Computed values

- aminated (001)-oriented monoclinic HfO2 with surface densities of 3.8 nm⁻² for bridging NH2 and 3.8 nm⁻² for bridging OH, surface Hf atom (bonded to 6 O, and to O of the adsorbate; 1.6 Å below the adsorbate-free surface's top heavy atom) beside reacted atomic O (turned into H2NO (with NH2 from the slab, on Hf)), coverage 0.95 per nm²: r2SCAN+rVV10 (remark: the surface is metastable, as it has a lower form; other products may be lower) minimum bond distance r_min(Hf–O) 2.03 Å, maximum bond distance r_max(Hf–O) 2.24 Å, surface–adsorbate Hf–O bond length 2.15 Å